First-principles data

gold (Fm-3m), isolated [111] wire in vacuum, 0.77 nm in diameter,, temperature 300 K, axial current flow, 19 atoms in the 1D unit cell; RPBE on rescaled r2SCAN geometries (remark: not checked against measurements; partly reconstructed from the ideal cut); ballistic Landauer conductance 3.91 G₀; area-normalized ballistic conductance 0.626 ×10¹⁵ S/m²; ballistic conductance per unit area relative to bulk 0.766; fraction of bulk conductivity at the same constant scattering time 0.503
tantalum phosphide (I41md), isolated [100] wire in vacuum, 0.78 nm in diameter,, periodic Ta5P5 cell of 10 atoms, current parallel to the wire, at 300 K; RPBE on rescaled r2SCAN geometries (remark: not checked against measurements; very sensitive to the Fermi level); ballistic Landauer conductance 2.58 G₀; area-normalized ballistic conductance 0.416 ×10¹⁵ S/m²; ballistic conductance per unit area relative to bulk 8.24; fraction of bulk conductivity at the same constant scattering time 7.47
niobium arsenide (I41md), isolated [110] wire in vacuum, 0.96 nm in diameter,, periodic Nb10As10 cell of 20 atoms, current parallel to the wire, at 300 K; PBEsol on rescaled r2SCAN geometries (remark: not checked against measurements; partly reconstructed from the ideal cut); ballistic conductance for a Fermi level shift of -0.2 eV 3.33 G₀; ballistic conductance for a Fermi level shift of -0.1 eV 3.18 G₀; ballistic conductance for a Fermi level shift of +0.1 eV 3.63 G₀; ballistic conductance for a Fermi level shift of +0.2 eV 3.65 G₀
RhAl (Pm-3m), free-standing 0.81 nm diameter [111] nanowire, 20 atoms per repeat, as Al10Rh10, 300 K, current along the wire; DFT (r2SCAN) (remark: not checked against measurements); ballistic Landauer conductance 3.21 G₀; area-normalized ballistic conductance 0.485 ×10¹⁵ S/m²; ballistic conductance per unit area relative to bulk 1.16; fraction of bulk conductivity at the same constant scattering time 0.603